- PoTe (space group P3221): r2SCAN+rVV10 enthalpy of formation -0.02 eV atom⁻¹
- Th6O3N3Te8 (space group P-4m2), no spin: r2SCAN+rVV10 theoretical density 8.64 g/cm³, cohesive energy per atom 6.08 eV atom⁻¹, density of states at the Fermi energy 0.275 per eV per atom
- CrCoSi (space group Pnma): r²SCAN largest local moment 2.72 Bohr magnetons, spontaneous magnetization 0.00 T, energy of the lowest non-ferromagnetic order relative to the ferromagnetic state -255 meV per magnetic atom
- TiIrO4 (space group Cmmm): r²SCAN theoretical Eg 0.00 eV
- Mn2TlSbTe (space group I4mm), transition: Néel: r2SCAN fit to orders Weiss constant from a fit to ordered spin states -1738 K, magnon band width W_mag (fit to spin configurations) 116 meV, spin-wave velocity (total-energy mapping) 24.8 km s⁻¹
- LuBiO3 (space group R-3): r2SCANh enthalpy of formation -2.48 eV atom⁻¹
- Mn4Ta2O9 (space group P-3c1): r2SCAN+U net spin moment 0.00 Bohr magnetons per atom
- NaMo2O4 (space group C2/m), element: Li: r²SCAN average Li binding energy at interstitial sites 1.70 eV atom⁻¹, average Li intercalation voltage 1.70 V, ΔV/V0 on Li insertion -4.3 %, lithium uptake in atoms per formula unit 1, energy of the Li-filled structure relative to competing phases 20 meV/atom
- monoclinic lithium metazirconate (space group C2/c): r²SCAN compression modulus 110 GPa
- Cs4NiPdO4 (space group C2/m): r2SCAN+rVV10 theoretical density 6.58 g/cm³, decomposition energy (negative if stable) 106 meV/atom, cohesive energy per atom 3.52 eV atom⁻¹
- layered antiperovskite Li7O2Br3, ion: Li, by: vacancy: the learned potential PET-MAD (on structures that it relaxed and DFT didn't) Em for Li vacancy migration (ML potential) 0.31 eV, MLIP migration energy for three-dimensional vacancy-mediated Li diffusion 0.94 eV
- Ni2Al (space group I4/mmm): r²SCAN enthalpy of formation -0.43 eV atom⁻¹
- CsNbI4Cl2 (space group I-4m2): HSEsol theoretical min. direct gap 1.19 eV, theoretical density 3.87 g/cm³, decomposition energy (negative if stable) 28 meV/atom
- Ba2WO5 (space group P4mm): r²SCAN net spin moment 0.00 Bohr magnetons per atom
- CePtSi (space group Pnma): r²SCAN theoretical density 10.05 g/cm³, decomposition energy (negative if stable) 41 meV/atom, cohesive energy per atom 5.94 eV atom⁻¹, density of states at the Fermi energy 0.96 per eV per atom
- HgMo2F6 (space group Fm-3m): r2SCAN+U theoretical density 5.75 g/cm³, decomposition energy (negative if stable) 146 meV/atom
- Cr2O3F (space group Pmc2_1): PBE+U net spin moment 0.83 Bohr magnetons per atom
- ZrTi4Be2N2 (space group I4/mmm): r²SCAN enthalpy of formation -0.96 eV atom⁻¹
- CrIrSi (space group Pnma): r²SCAN mean atomic volume 14.1 Å3/atom
- chalcopyrite CuBS2: derived from r2SCAN and from AFQMC on cohesion (with the RPA's size correction) cohesive energy per unit volume (AFQMC) 0.315 eV/Å³
- ordered Sn0.5Ge0.5Te (space group R-3m): r2SCAN+rVV10 theoretical density 6.41 g/cm³, decomposition energy (negative if stable) 36 meV/atom, cohesive energy per atom 3.27 eV atom⁻¹
- Mg4Mn5(AsO4)6 (space group Pc): r2SCAN+U theoretical density 4.08 g/cm³, decomposition energy (negative if stable) 15 meV/atom
- Ni2Fe(CN)6 (space group P-31m): r2SCAN+rVV10 largest local moment 1.60 Bohr magnetons, spontaneous magnetization 0.26 T, energy of the lowest non-ferromagnetic order relative to the ferromagnetic state 1 meV per magnetic atom
- CaLa2MgAl2 (space group P-3m1): GGA-PBE mean atomic volume 28.3 Å3/atom
- Cs3CdH5 (space group I4/mcm): r²SCAN theoretical density 3.85 g/cm³, decomposition energy (negative if stable) -6 meV/atom, cohesive energy per atom 1.91 eV atom⁻¹
- inverse trirutile Cr2WO6 (space group P42/mnm), double counting: following, kelvin: 600: PBEsol+DMFT at 600 K magnetic-ion contribution to the states at the poorer edge of that gap 28 %
- YbMgS2 (space group P4/mmm): r²SCAN compression modulus 70 GPa
- calcite (calcium carbonate): r2SCAN+rVV10 compression modulus 87 GPa [expt.: bulk modulus = 69 GPa (calcite, 298 K)]
- CsSmZnTe3 (space group Cmcm): GGA-PBEsol f → unoccupied band transition energy within Hubbard-I 6.8 eV
- K2CrBr4 (space group P4/mmm): r2SCAN+rVV10 largest local moment 3.47 Bohr magnetons, spontaneous magnetization 0.00 T, energy of the lowest non-ferromagnetic order relative to the ferromagnetic state -25 meV per magnetic atom
- CsNiO2 (space group C2/m): r2SCAN+U theoretical Eg 1.88 eV
- Ba12Cr10O25(BO3)2 (space group P-6m2): r2SCAN+U enthalpy of formation -2.68 eV atom⁻¹